crystal, symmetry, case, functional, remark, result, experiment
ordered Mg0.25Cd0.25Zn0.5O, P3m1, under uniaxial strain of +2.25% in the [11-20] direction, PBEsol, -, conduction-band effective mass 0.14 mₑ, -
ordered Sn1.5Ge3.5C, Cm, -, PBE, -, cell volume per atom 22 Å³/atom, -
3C-SiC, -, -, PET-MAD-S 1.6 (machine-learned potential), doubtful: it includes the strain energy of another functional's geometry, ΔHf -0.3 eV/atom, "formation enthalpy = -0.338 eV/atom (β, cubic, 298 K)"
ordered PbS0.5Se0.5, R-3m, sheared by +3% between the [1-100] and [0001] axes, RPBE, without LO-TO splitting, highest optical phonon frequency at Γ 186 cm-1, -